First-principles data

At the r2SCAN+rVV10 level, the etch step (*Si)SiF3 + HF(g) + NH3(g) → *SiH + NH3(g) + SiF4(g) (HF breaking the last Si-Si back bond, with NH3 as the proton's relay; once the site has reacted with 2 HF) on Si(100)-(2×1), with one H on each dimer atom (1.18 nm² cell) shows a length of the newly formed Si-H bond in the product of 1.48 Å.